Computed values

formula	system	functional	remark	Hf 4f7/2 XPS binding energy referred to the vacuum level of the surface before adsorption and calibrated to a single measured peak [eV]
bare monoclinic HfO2(-111)	surface Hf atom (bonded to 6 O, and to C of the adsorbate; 0.8 Å below the adsorbate-free surface's top heavy atom) beside intact adsorbed GaMe3, coverage 0.76 per nm²	r2SCAN ΔSCF on r2SCAN+rVV10 geometries	its lab check passed, but had no case like this; its calibration, in a metal, may not carry over; less sure for a transition metal in a compound	21.64